Task: estimate the DFT-r2SCAN result for an O atom (bonded to 1 In, 1 Ga and 1 Zn; 2.48 Å from the defect) at an O vacancy holding one H (charge -1; as H on metal; the missing O was bonded to 1 In, 1 Ga and 2 Zn; nearest metals Zn at 1.6 Å, Zn at 1.9 Å, Ga at 2.2 Å, In at 2.6 Å and Ga at 3.0 Å) in amorphous InGaZnO₄ quenched at 3 K/ps (remark: such values missed their lab check; a learned potential made the glass; metals trap two of the electrons, and in HSE06 such forms are almost never as stable as charge +1).
Answer: ¹⁷O quadrupole coupling constant (C_Q) 4.61 MHz and asymmetry ηQ of the quadrupole coupling tensor 0.74

Task: estimate the DFT-r2SCAN result for a Zn atom (bonded to 3 O; 3.81 Å from the defect) at an O vacancy holding one H (charge -1; as H on metal; the missing O was bonded to 1 In and 2 Zn; nearest metals Zn at 1.8 Å, Zn at 2.0 Å, In at 2.2 Å, In at 3.2 Å and Zn at 3.3 Å) in amorphous In-Zn mixed oxide with a molar In-to-Zn ratio of 1:2 (remark: not checked against measurements; a learned potential made the glass; it may ionize in a larger cell; metals trap two of the electrons, and in HSE06 such forms are almost never as stable as charge +1; without the cell's charged background, about 0.2 eV higher per unit of positive charge; with the core hole its sign may differ).
Answer: initial-state Zn 1s core-level binding energy shift relative to the Zn average in the defect-free film 0.63 eV and initial-state Zn 1s core-level binding energy shift relative to the same atom in the defect-free structure -0.03 eV

Q: What does r2SCAN ΔSCF on r2SCAN+rVV10 geometries give for an O atom (in C5H8O2; bonded to H and C; accepting an H bond from O, donating an H bond to O) of reacted acetylacetone (enol) (inserted into a surface Si-Si bond) on Si(100)-(2×1) with one OH and one H coadsorbed on each dimer in a non-alternating arrangement along the row (coverage 0.85 per nm²) (remark: not checked against measurements; other products may be lower)?
A: The core-level O 1s binding-energy shift (relative to O bonded to H and C in gaseous Hacac) is -1.07 eV, the initial-state part of the O 1s shift (relative to O bonded to H and C in gaseous Hacac) is 0.26 eV and the final-state (screening) part of the O 1s shift (relative to O bonded to H and C in gaseous Hacac) is -1.33 eV.

Task: estimate the PBE0-D3(BJ)//ωB97X-D3(BJ) result for the gas-phase dissociative electron attachment e⁻ + RhCp → Rh⁻ + Cp (remark: not checked against measurements; an atom's spin-orbit lowering may be too small).
Answer: reaction threshold energy from thermochemistry at 0 K 2.17 eV

Q: What does HSE06 on r2SCAN geometries give for a Ga atom (bonded to 4 O; 2.12 Å from the defect) at an O vacancy (charge +2; the missing O was bonded to 1 In and 2 Ga; nearest metals In at 1.8 Å, Ga at 2.1 Å, Ga at 2.9 Å, Zn at 3.2 Å and Ga at 3.3 Å) in amorphous In-Ga-Zn oxide (In:Ga:Zn = 1:2:1) (remark: such values missed their lab check; a learned potential made the glass)?
A: The C_Q(⁷¹Ga) is 22.7 MHz.

Task: estimate the CCSD(T)//PBE0-D3(BJ) result for the gas-phase reaction MoO2Cl2(NMe3) → MoO2Cl2 + NMe3.
Answer: BDE at 298 K 96.7 kJ/mol

Task: estimate the HISS result for a defect of charge +2 consisting of holes self-trapped as a peroxide in an amorphous oxide of indium, gallium and zinc in the atomic ratio 3:1:2 (on atoms within a few Å of an O site at the top of the valence band, originally bonded to Zn at 1.93 Å, Zn at 1.95 Å, Zn at 2.12 Å, In at 2.22 Å) (remark: a learned potential made the glass; not checked against measurements, and a related check on crystals missed; one site in one model).
Answer: E_CBM - E(0/+2) 1.81 eV and E(0/+2) - E_VBM 1.28 eV

Task: estimate the HSE06 on r2SCAN+rVV10 geometries result for layered hexagonal (held flat) AlN with Si on 18.8% of the cation sites and compensating vacancies on 6.25% of the cation sites (stress-free, one quasi-random Al36Si9N48 cell) (remark: not checked against measurements).
Answer: VBO vs. wurtzite phase, anion-site alignment 0.40 eV and CBM relative to wurtzite CBM (aligned at the anions) 0.06 eV

Q: What does DFT (LDA) give for NaTaO₃ (perovskite) ((001) film at -2% biaxial strain, space group Pnma, pseudocubic axes a ≤ b, single domain at 0 K and fixed strain) (remark: the same calculation in r2SCAN+rVV10 missed its lab check; the soft mode is very sensitive to the pseudopotentials)?
A: The out-of-plane εr between E = −1 and +1 MV/cm is 185, the P_ind normal to the film (E = 1 MV/cm) is 16.27 μC/cm² and the energy-storage density W at 1 MV/cm normal to the film is 5.92 J/cm³.

Q: What does RPBE-D3//r2SCAN+rVV10 give for W(NtBu)2(NMe2)2 adsorbed on bare α-quartz SiO2(0001), closed by siloxane bridges (coverage 0.70 per nm², intact) (remark: not checked against measurements)?
A: The adsorption energy, negative when adsorption is favourable is -0.78 eV.

Q: What does DFT-r2SCAN give for a Ga atom (neighbours O at 1.81, 1.84, 1.87 and 1.91 Å; nearest metal Zn at 2.77 Å; 4.71 Å from the defect) at an O vacancy (charge +1; the missing O was bonded to 2 Ga and 1 Zn; nearest metals Zn at 1.9 Å, Ga at 2.1 Å, Ga at 2.3 Å, Ga at 3.5 Å and Zn at 3.8 Å) in amorphous Ga-Zn mixed oxide with a molar Ga-to-Zn ratio of 2:1 (remark: not checked against measurements; a learned potential made the glass; this method's Ga and In couplings were 30 to 70% too small in two measured radicals; the isotropic part lacks core polarization; this form is never the stable one in HSE06)?
A: The isotropic average Tr(A)/3 of the ⁶⁹Ga hyperfine tensor is 37.2 MHz, the smallest-magnitude principal component of the ⁶⁹Ga HFC tensor is 34.9 MHz, the gallium-69 principal hyperfine parameter A of intermediate magnitude is 35.3 MHz and the largest-magnitude principal value of the ⁶⁹Ga hyperfine tensor is 41.4 MHz.

Q: What does HSE06 + Boltzmann transport with a constant relaxation time give for monoclinic Nb₇P₄ (C2/m) (r2SCAN structure, axes b < c < a) (remark: the same calculation in r2SCAN missed its lab check on Hall coefficients for a constant mean free path)?
A: The ordinary ⟨RH⟩ (295 K, B → 0, orientation average) is -4.33 ×10⁻¹⁰ m³/C.

Q: What does PBE0-D3(BJ)/SMD//B3LYP-D4 give for the neutral hydrolysis of the Si–O bond of the borosilicate glass model cluster Si(OH)₃–OB(OH)₂ in water (3 further explicit waters, in pure water, associative path) (remark: this method missed its lab check)?
A: The Gibbs free energy barrier at 25 °C (largest rise from the reactants or any preceding minimum) is 72.1 kJ/mol and the log10 of the per-bond transition state theory rate in s⁻¹ at 25 °C in pure H2O is 0.2.

Task: estimate the DFT-r2SCAN result for a metal with a share of the trapped electrons at interstitial H (charge -1; with two electrons trapped on metals) in amorphous In-Zn oxide (In:Zn = 1:3) (remark: such values missed their lab check, which had only other elements; a learned potential made the glass; most sites may ionize in a larger cell; some sites include a lasting rearrangement of the glass; most sites are probably less stable than at charge +1).
Answer: average magnitude of C_Q = e²qQ/h for ¹¹⁵In over 14 sites where the species is In 218 MHz, minimum magnitude of the ¹¹⁵In quadrupolar coupling constant C_Q over 14 In sites 115 MHz, maximum magnitude of the ¹¹⁵In quadrupolar coupling constant C_Q over 14 In sites 392 MHz, variability (1 SD) in the magnitude of the ¹¹⁵In QCC (C_Q) across 14 In-occupied sites 84 MHz, site-averaged magnitude of C_Q for ¹¹⁵In coordinated to 3 O (4 sites) 308 MHz and site-averaged magnitude of C_Q for ¹¹⁵In coordinated to 4 O (8 sites) 191 MHz

Q: What does r2SCAN+SOC give for cubic antiperovskite La₃AlN (r2SCAN structure) (remark: without dispersion, so weakly bound layers or chains may lie too far apart)?
A: The ⟨vF⟩ is 4.90 ×10⁵ m/s.

Task: estimate the DFT-r2SCAN result for rock salt GaN with Zn on 6.25% of the cation sites and Mo on 2.08% of the cation sites (stress-free, one quasi-random Ga44Zn3MoN48 cell) (remark: not checked against measurements).
Answer: a 4.234 angstrom